Calculated properties

| crystal | case | theory | result |
|---|---|---|---|
| first transition state for Si–O bond cleavage in Si(OSiH₃)F₂-OSiH₃ (SiO₂ cluster model) by HF in water | 6 further explicit waters, etchant at 1 mol/L, associative path; at this point: Si-F forms | ωB97M-V/SMD//B3LYP-D4 | Wiberg bond order between the central Si and the leaving O 0.76; IAO atomic charge at the Si centre 2.03 e; IAO charge q(O) of the leaving atom -1.01 e; Wiberg bond index (WBI) for the incipient Si–F bond 0.14 |
| second transition state in the aqueous cleavage of the Si-O bond of Si(OSiH3)2(CH3)-OSiH3 (a cluster model of a low-k organosilicate) by NH2OH (by its O) | 3 further explicit waters, etchant at 1 mol/L, associative path; at this point: Si-O breaks and H transfer | ωB97M-V/SMD//B3LYP-D4 | Wiberg bond order between the central Si and the leaving O 0.17; IAO atomic charge at the Si centre 1.78 e; IAO charge q(O) of the leaving atom -1.02 e |
| third transition state in the aqueous cleavage of the Si-O bond of SiF3-OSO2OH (a cluster model of SiO2 in sulfuric acid) by F⁻ | 3 further explicit waters, etchant at 1 mol/L, associative path; at this point: 2 H transfers | ωB97M-V/SMD//B3LYP-D4 | Wiberg bond order between the central Si and the leaving O 0.43; IAO atomic charge at the Si centre 1.98 e; IAO charge q(O) of the leaving atom -0.94 e |
| the first transition state in the aqueous cleavage of the Si-O bond of SiF3-OSi(OH)3 (a cluster model of SiO2) by water | 3 further explicit waters, in pure water, associative path; at this point: Si-O forms | ωB97M-V/SMD//B3LYP-D4 | Wiberg bond order between the central Si and the leaving O 0.76; IAO atomic charge at the Si centre 2.08 e; IAO charge q(O) of the leaving atom -1.03 e; Wiberg bond index (WBI) for the incipient Si–O bond 0.24 |
| TS2 structure on the Si–O cleavage pathway of Si(OSiH₃)F₂-OSiH₃ (a molecular model of SiO₂) reacting with H₂SO₄ in water | 3 further explicit waters, etchant at 1 mol/L, its parts already together, associative path; at this point: H transfer | ωB97M-V/SMD//B3LYP-D4 | Wiberg bond order between the central Si and the leaving O 0.49; IAO atomic charge at the Si centre 1.97 e; IAO charge q(O) of the leaving atom -0.91 e |
| the second transition state in the aqueous cleavage of the Si-O bond of SiF3-OSi(OH)3 (a cluster model of SiO2) by NH2O⁻ | 3 further explicit waters, etchant at 1 mol/L, associative path; at this point: Si-O forms | ωB97M-V/SMD//B3LYP-D4 | Wiberg bond order between the central Si and the leaving O 0.66; IAO atomic charge at the Si centre 1.98 e; IAO charge q(O) of the leaving atom -1.04 e; Wiberg bond index (WBI) for the incipient Si–O bond 0.06 |
| fourth transition state in the aqueous cleavage of the Si-O bond of SiF3-OSiH3 (a cluster model of SiO2) by water (helped by NH3) | 3 further explicit waters, etchant at 1 mol/L, associative path; at this point: 3 H transfers | ωB97M-V/SMD//B3LYP-D4 | Wiberg bond order between the central Si and the leaving O 0.47; IAO atomic charge at the Si centre 1.91 e; IAO charge q(O) of the leaving atom -0.99 e |
| transition state 2 for aqueous-phase rupture of the Si–O bond by H₂O in a Si(OH)₃-OSi(OH)₃ cluster representing SiO₂ | 3 further explicit waters, in pure water, associative path; at this point: Si-O breaks and H transfer | ωB97M-V/SMD//B3LYP-D4 | Wiberg bond order between the central Si and the leaving O 0.41; IAO atomic charge at the Si centre 1.87 e; IAO charge q(O) of the leaving atom -0.95 e |
| first transition state in the aqueous cleavage of the Si-O bond of Si(OSiH3)3-OH (a cluster model of SiO2) by HF with H3PO4 | 3 further explicit waters, etchant at 1 mol/L, its parts already together, associative path; at this point: Si-F forms and H transfer | ωB97M-V/SMD//B3LYP-D4 | Wiberg bond order between the central Si and the leaving O 0.69; IAO atomic charge at the Si centre 1.90 e; IAO charge q(O) of the leaving atom -0.85 e; Wiberg bond index (WBI) for the incipient Si–F bond 0.24 |
| second intermediate in the aqueous cleavage of the Si-O bond of Si(OH)F2-OSiH3 (a cluster model of SiO2) by HO2⁻ (keeping its O-O bond) | 3 further explicit waters, etchant at 1 mol/L, associative path; at this point: adduct | ωB97M-V/SMD//B3LYP-D4 | Wiberg bond order between the central Si and the leaving O 0.59; IAO atomic charge at the Si centre 1.89 e; IAO charge q(O) of the leaving atom -1.04 e |
| second transition state in the aqueous cleavage of the Si-O bond of Si(OH)2-O in the ring Si(OH)2O(SiH2O)3 (a cluster model of SiO2) by OH⁻ | 3 further explicit waters, etchant at 1 mol/L, associative path; at this point: Si-O breaks | ωB97M-V/SMD//B3LYP-D4 | Wiberg bond order between the central Si and the leaving O 0.22; IAO atomic charge at the Si centre 1.89 e; IAO charge q(O) of the leaving atom -1.03 e |
| third transition state in the aqueous cleavage of the Si-O bond of Si(OH)F2-OSiH3 (a cluster model of SiO2) by F⁻ | 3 further explicit waters, etchant at 1 mol/L, associative path; at this point: 2 H transfers | ωB97M-V/SMD//B3LYP-D4 | Wiberg bond order between the central Si and the leaving O 0.43; IAO atomic charge at the Si centre 1.92 e; IAO charge q(O) of the leaving atom -0.93 e |
| fourth transition state in the aqueous cleavage of the Si-O bond of Si(OSiH3)(OH)2-OSiH3 (a cluster model of SiO2) by water (helped by F⁻) | 3 further explicit waters, etchant at 1 mol/L, associative path; at this point: Si-O breaks | ωB97M-V/SMD//B3LYP-D4 | Wiberg bond order between the central Si and the leaving O 0.23; IAO atomic charge at the Si centre 1.88 e; IAO charge q(O) of the leaving atom -0.87 e |
| the fourth intermediate in the aqueous cleavage of the Si-O bond of Si(OSi(OH)3)F2-OSi(OH)3 (a cluster model of SiO2) by F⁻ | 3 further explicit waters, etchant at 1 mol/L, associative path; at this point: adduct | ωB97M-V/SMD//B3LYP-D4 | Wiberg bond order between the central Si and the leaving O 0.56; IAO atomic charge at the Si centre 1.94 e; IAO charge q(O) of the leaving atom -1.04 e |
| fourth transition state in the aqueous cleavage of the Si-O bond of SiF3-OAs(OH)2 (a cluster model of arsenic-doped oxide) by HF | 3 further explicit waters, etchant at 1 mol/L, associative path; at this point: H transfer | ωB97M-V/SMD//B3LYP-D4 | Wiberg bond order between the central Si and the leaving O 0.36; IAO atomic charge at the Si centre 1.99 e; IAO charge q(O) of the leaving atom -0.76 e |
| intermediate in the aqueous cleavage of the Si-O bond of Si(C2H5)(OH)2-OSiH3 (a cluster model of a low-k film or a silane's monolayer) by OH⁻ | 3 further explicit waters, etchant at 1 mol/L, associative path; at this point: adduct | ωB97M-V/SMD//B3LYP-D4 | Wiberg bond order between the central Si and the leaving O 0.47; IAO atomic charge at the Si centre 1.75 e; IAO charge q(O) of the leaving atom -1.02 e |